Calculated properties

Compound, System, Theory, Remark, ΔE_seg of the lowest-energy segregation site vs. the most stable bulk Al site (negative = favourable) [eV]
Cu at the Σ5 (210)[001] symmetric tilt grain boundary in fcc Al, 1.12 solute atoms per nm², RPBE, the same calculation in r2SCAN missed its lab check, -0.47